Computed values

formula & symmetry & case & method & remark & work function [eV] \\
\hline
BaSr$_{2}$Pd (001) surface & Cmcm & 20.7 Å thick film & r²SCAN & - & 2.5 \\
Y$_{2}$PtGa$_{2}$ (010) surface & C2/m & 8.5 Å thick film & r²SCAN & doubtful: the cells may differ in a second way, such as a distortion that only some of them made, so their differences needn't come from the stated change & 3.8 \\
Y3Co & Pnma & (100) surface, 10.3 Å film & GGA-PBEsol & - & 2.8 \\
Ca$_{2}$Pt$_{2}$Cd (010) surface & Immm & 11.6 Å thick film & BEEF-vdW & - & 3.6 \\
Pd$_{2}$Ge$_{3}$ (100) surface & Pnma & 8.4 Å thick film & r²SCAN & - & 4.8 \\
Co$_{4}$Ga$_{3}$Al (110) surface & P4/mmm & 8.0 Å thick film & GGA-PBEsol & - & 5.0 \\
LaRhGa & - & slab model of the (10$\bar{1}$0) surface, roughly 12 angstroms thick, using the ordered phase's crystallographic axes, outermost lanthanum atoms replaced by zirconium & r²SCAN & - & 3.6 \\
LaZnAsN (11$\bar{2}$0) surface & R3m & 4.0 Å thick film & r²SCAN+SOC & - & 4.0 \\